Calculations on AlHMe2 adsorbed on bare cubic TaN(100), distorted (coverage 0.65 per nm², intact) with r2SCAN+rVV10 (remark: the thin slab distorts; the surface is metastable, as it has a lower form) yield a closest bonding distance of adsorbate C to surface Ta of 2.60 Å, a closest bonding distance of adsorbate H to surface Ta of 1.94 Å, a closest bonding distance of adsorbate Al to surface N of 1.86 Å, a largest change in d(Al–H) from the free to the adsorbed molecule of 0.138 Å and a largest change in d(Al–C) from the free to the adsorbed molecule of 0.067 Å.